SrCd3O4 (Pm-3m, #221) by r2SCAN -> ΔHf -1.66 eV atom⁻¹